Calculated properties

Q: What does MACE-MPA-0 (machine-learned potential) give for Mg3Zn3S4Se2 (space group Cm)?
A: The shear modulus (Hill average) is 22.83 GPa, the Young's modulus (Hill average) is 60.43 GPa and the Poisson's ratio (Hill average) is 0.324.

Task: estimate the DFT-HSE06 result for Y2MnGa3(10-10) surface (space group P63/mmc) (thickness t = 4.8 Å).
Answer: spin polarisation near the Fermi level 24.04 % and largest spin moment on one atom 4.197 μB